Relaxed structures from a DFT study of the reaction N-SiH(NMe2)2* + NH2 → N-SiH(NMe2)(NMeCH2)* + NH3 (hydrogen abstraction by a radical; following N-H* + SiH(NMe2)3 → N-SiH(NMe2)2* + HNMe2; the grafted Si is bonded to one NH of the surface) on β-Si3N4(0001) with 6.0 NH2 and 6.0 NH per nm²

They can include metastable forms, forms that only their symmetry keeps from distorting, and reference structures, such as a clean host or a free molecule. Many lattices were held, and may come from another functional. Learned potentials proposed many of the starting structures, and made any amorphous part.

A slab (4 C, 56 H, 71 N and 46 Si atoms, net moment 1 μB), relaxed in r2SCAN+rVV10 with the first 60 atoms held:
177
Lattice="13.1581 0 0 -6.5791 11.3953 0 0 0 27.5" pbc="T T F"
H 10.907 0.976 6
H 6.859 1.361 6
H 1.971 1.461 6
H 4.328 4.775 6
H 0.28 5.159 6
H 8.55 5.26 6
H -2.251 8.573 6
H 6.859 8.958 6
H 1.971 9.058 6
H 4.546 1.866 6.36
H -0.657 2.727 6.36
H 9.268 3.005 6.359
H -2.033 5.664 6.36
H 5.922 6.525 6.36
H 2.69 6.803 6.359
H 4.546 9.463 6.36
H -0.657 10.323 6.36
H -3.89 10.602 6.359
N 8.772 0 7.197
Si 10.487 0.212 7.197
Si 7.731 1.378 7.197
Si 1.52 2.207 7.197
N -0.203 2.392 7.197
N 4.609 2.426 7.197
N 8.752 2.779 7.197
N 2.193 3.798 7.197
Si 3.908 4.011 7.197
Si 1.152 5.177 7.197
Si 8.099 6.006 7.197
N -1.97 6.225 7.197
N 6.376 6.19 7.197
N 2.173 6.577 7.197
N -4.386 7.597 7.197
Si -2.672 7.809 7.197
Si 7.731 8.975 7.197
Si 1.52 9.804 7.197
N -0.203 9.989 7.197
N 4.609 10.023 7.197
N -4.406 10.375 7.197
N 4.386 0 8.649
N 10.985 1.02 8.649
N 1.97 1.372 8.649
N 6.782 1.406 8.649
Si 5.059 1.591 8.649
Si -1.152 2.42 8.649
Si 9.251 3.586 8.649
N -2.193 3.798 8.649
N 4.406 4.818 8.649
N 0.203 5.205 8.649
N 8.549 5.171 8.649
Si -1.52 5.39 8.649
Si 5.427 6.218 8.649
Si 2.672 7.384 8.649
N 4.386 7.597 8.649
N -2.173 8.617 8.649
N 1.97 8.969 8.649
N 6.782 9.003 8.649
Si 5.059 9.188 8.649
Si -1.152 10.017 8.649
Si -3.908 11.183 8.649
Si 10.492 0.201 10.102
Si 7.739 1.389 10.101
Si 1.505 2.208 10.102
N -0.22 2.392 10.095
N 4.616 2.413 10.093
N 8.761 2.791 10.094
N 2.192 3.799 10.131
Si 3.913 3.998 10.1
Si 1.159 5.189 10.101
Si 8.086 6.007 10.101
N -1.962 6.212 10.095
N 6.361 6.19 10.094
N 2.183 6.59 10.095
N -4.386 7.598 10.129
Si -2.665 7.797 10.101
Si 7.738 8.988 10.1
Si 1.505 9.802 10.105
N -0.219 9.988 10.095
N 4.616 10.009 10.095
N -4.401 10.39 10.093
N 2.193 11.393 10.131
N 4.382 0.002 11.641
N 10.99 1.001 11.557
N 1.949 1.377 11.555
N 6.793 1.423 11.552
Si 5.075 1.585 11.554
Si -1.164 2.407 11.558
Si 9.248 3.602 11.555
N -2.191 3.799 11.648
N 4.412 4.8 11.554
N 0.217 5.223 11.557
N 8.533 5.175 11.554
Si -1.504 5.388 11.558
Si 5.42 6.204 11.556
Si 2.67 7.398 11.554
N -2.169 8.6 11.553
N 1.945 8.967 11.565
N 6.794 9.017 11.554
Si 5.075 9.184 11.555
Si -1.168 10.007 11.554
Si -3.915 11.2 11.554
N 4.388 7.596 11.651
N -0.159 2.417 12.941
N 4.566 2.447 12.937
N 8.753 2.727 12.935
N 6.425 6.216 12.938
N -2.012 6.256 12.939
N 2.198 6.51 12.944
N -0.167 10.028 12.935
N 4.557 10.05 12.936
N -4.407 10.325 12.936
Si 10.469 0.229 13.02
Si 7.719 1.367 13.017
Si 1.536 2.205 13.02
Si 3.9 4.016 13.013
Si 1.146 5.155 13.017
Si 8.121 6.007 13.017
Si -2.679 7.828 13.02
Si 7.727 8.961 13.013
Si 1.523 9.816 13.023
N 8.766 0.002 13.168
N 2.195 3.795 13.179
N -4.385 7.597 13.175
H 4.152 1.814 13.623
H 9.507 2.681 13.622
H -0.502 3.09 13.628
H -2.429 5.624 13.624
H 2.996 6.382 13.574
H 6.092 6.905 13.615
H 4.166 9.419 13.633
H -3.641 10.272 13.611
H -0.517 10.692 13.627
H 1.898 7.927 14.243
N 10.9 1.121 14.433
N 6.729 1.297 14.427
N 2.103 1.377 14.425
N 4.336 4.931 14.414
N 0.145 5.095 14.423
N 8.684 5.177 14.423
N -2.264 8.739 14.419
N 1.995 8.932 14.434
N 6.724 8.889 14.419
H 5.318 5.141 14.542
H 1.802 0.421 14.558
H 11.877 1.323 14.59
H 6.071 2.047 14.585
H 8.375 4.225 14.564
H -0.517 5.848 14.554
H -1.302 8.97 14.623
H 6.074 9.65 14.566
H 10.435 0.816 15.279
H 7.229 1.044 15.27
H 2.045 1.909 15.283
H 3.91 4.606 15.272
H 0.643 4.888 15.28
H 8.64 5.715 15.279
H -2.776 8.514 15.261
H 7.215 8.656 15.272
H 4.188 7.9 15.463
Si 1.788 9.371 16.067
H 1.898 10.852 16.177
H -1.065 7.38 16.601
C 4.172 7.972 16.551
H 0.652 6.992 16.841
N 0.23 9.042 16.785
H -0.473 11.045 16.845
H 5.011 8.616 16.865
H 4.362 6.968 16.955
N 2.898 8.476 17.019
C -0.147 7.68 17.124
C -0.662 10.029 17.164
H -1.66 9.733 17.46
H -0.32 7.581 18.205
C 2.828 8.549 18.466
H 1.872 8.972 18.785
H 2.925 7.551 18.916
H 3.633 9.176 18.882
